Calculated properties

formula & space group & theory & mean distance from the V site to its 10 nearest neighbours [Å] \\
\hline
Si$_4$VW & C2/m & PBE & 2.583 \\